{"compound": "(112̄0) ordered Cd₀.₅Zn₀.₅Se₀.₅Te₀.₅ surface", "space_group": "R3m, #160", "system": "film thickness 6.5 Å", "method": "DFT (PBEsol)", "ionization potential [eV]": 5.43}
{"compound": "(101̄0) wurtzite gallium monophosphide surface", "space_group": "P6₃mc, #186", "system": "film thickness 10.1 Å", "method": "revPBE", "ionization potential [eV]": 5.16, "expt.": "GaP (F-43m): ionisation energy 6.01 eV"}
{"compound": "PbCaTe₂", "system": "(112̄0) thin film, film thickness ~9 Å, {110}-oriented with respect to the parent cubic axes, S in place of the outermost Te", "method": "DFT (PBEsol)", "ionization potential [eV]": 4.59}
{"compound": "(010) TlAgTe surface", "space_group": "Pnma, #62", "system": "film thickness 9.9 Å", "method": "DFT (PBEsol)", "ionization potential [eV]": 4.78}
{"compound": "InGaAsSb", "space_group": "R3m", "system": "(11-20) surface, 8.6 Å film", "method": "PW91", "ionization potential [eV]": 4.77}
{"compound": "(001) Be₂Na₂O₃ surface", "space_group": "P2₁/c, #14", "system": "film thickness 12.3 Å", "method": "DFT (r2SCAN)", "ionization potential [eV]": 4.84}
{"compound": "ZrO₂ (zirconium(IV) oxide)", "system": "(100) thin film, thickness ≈ 10 Å, S substituted for the outermost O", "method": "DFT (PBE)", "ionization potential [eV]": 6.57}
{"compound": "rock-salt ScN", "space_group": "Fm-3m", "system": "(110) surface, 9.5 Å film", "method": "DFT (LDA)", "ionization potential [eV]": 3.28}
{"compound": "(112̄0) Al₂NP surface", "space_group": "P3m1, #156", "system": "film thickness 5.2 Å", "method": "PW91", "ionization potential [eV]": 5.27}
{"compound": "geikielite (magnesium titanium trioxide)", "space_group": "R3̄, #148", "system": "(0001) surface, film thickness 18.5 Å", "method": "DFT (PBE)", "ionization potential [eV]": 5.90}
{"compound": "(100) TiGeO₄ surface", "space_group": "Imm2, #44", "system": "film thickness 3.7 Å", "method": "DFT (PBEsol)", "ionization potential [eV]": 8.11}
{"compound": "BiSbSeTe₂", "space_group": "Pm, #6", "system": "2D form, 1-layer slab", "method": "rev-vdW-DF2", "remark": "doubtful", "ionization potential [eV]": 5.26}
{"compound": "InGaS3", "space_group": "R3c", "system": "(11-20) surface, 12.7 Å film", "method": "DFT (LDA)", "ionization potential [eV]": 6.61}
{"compound": "(112̄0) ordered Mg₀.₂₅Cd₀.₂₅Zn₀.₅S surface", "space_group": "P3m1, #156", "system": "film thickness 7.8 Å", "method": "DFT (PBE)", "ionization potential [eV]": 6.29}
{"compound": "BN (boron nitride)", "space_group": "P6̄m2, #187", "system": "2D form, N = 5 layers", "method": "DFT (r2SCAN)", "ionization potential [eV]": 6.01}
{"compound": "ordered In₀.₅Ga₀.₅Se", "space_group": "P6₃mc, #186", "system": "2D form, 1-layer slab", "method": "DFT (LDA)", "remark": "doubtful", "ionization potential [eV]": 6.07}
{"compound": "(100) Na₃HF₂ surface", "space_group": "C2/m, #12", "system": "film thickness 5.0 Å", "method": "DFT (PBEsol)", "ionization potential [eV]": 4.26}
{"compound": "GeSb₂Se₂Te₂", "space_group": "R3m, #160", "system": "2D form, 1-layer slab", "method": "LDA+SOC", "remark": "doubtful", "ionization potential [eV]": 4.78}
{"compound": "(010) Ga₂InP₃ surface", "space_group": "Imm2, #44", "system": "film thickness 11.8 Å", "method": "HSE06@PBE", "ionization potential [eV]": 5.71}
{"compound": "HfSe₂ (hafnium(IV) selenide)", "system": "2D form, in-plane strain εxx = εyy = -0.8%", "method": "hybrid DFT (HSE06)", "ionization potential [eV]": 5.85}
{"compound": "(112̄0) Si₅CGe₄ surface", "space_group": "R3m, #160", "system": "film thickness 3.8 Å", "method": "DFT (LDA)", "ionization potential [eV]": 5.12}
{"compound": "InBi₂SbTe₆", "system": "2D form", "method": "HSE03", "remark": "doubtful", "ionization potential [eV]": 5.33}
{"compound": "(112̄0) ordered PbS₀.₅Se₀.₅ surface", "space_group": "R3̄m, #166", "system": "film thickness 8.5 Å", "method": "DFT (PBEsol)", "ionization potential [eV]": 4.66}
{"compound": "(112̄0) wurtzite magnesium telluride surface", "system": "film thickness 6.8 Å", "method": "DFT (r2SCAN)", "ionization potential [eV]": 6.05}
{"compound": "BiAsSeTe₂", "system": "2D form", "method": "HSEsol", "remark": "doubtful", "ionization potential [eV]": 5.96}
{"compound": "Y₂O₃ (yttrium sesquioxide)", "space_group": "R3̄c, #167", "system": "(0001) surface, film thickness 10.1 Å", "method": "hybrid DFT (HSE06)", "ionization potential [eV]": 4.50}
{"compound": "PtSnTeSSe₂", "system": "neutral selenium-on-platinum antisite (SePt) in a sheet, 36-atom supercell", "method": "DFT (PBE)", "remark": "doubtful", "ionization potential [eV]": 5.41}
{"compound": "monoclinic Ga2S3", "space_group": "Cc", "system": "(010) surface, 6.6 Å film", "method": "AM05", "ionization potential [eV]": 5.83}
{"compound": "(112̄0) ordered Sn₀.₂₅Ge₀.₇₅ surface", "space_group": "P3m1, #156", "system": "hydrogen-terminated film, 10.4 Å thick", "method": "DFT (PBEsol)", "ionization potential [eV]": 4.43}
{"compound": "HgSbSe₃", "system": "2D form", "method": "DFT (PBEsol)", "ionization potential [eV]": 5.52}
{"compound": "(100) ordered Ba₀.₅Sr₀.₅HfO₃ surface", "space_group": "I4̄2m, #121", "system": "film thickness 11.7 Å", "method": "DFT (PBE)", "ionization potential [eV]": 5.75}
{"compound": "LiGaS₂ (lithium gallium disulfide)", "space_group": "I4̄2d, #122", "system": "(110) surface, film thickness 6.0 Å", "method": "optB88-vdW", "ionization potential [eV]": 6.21}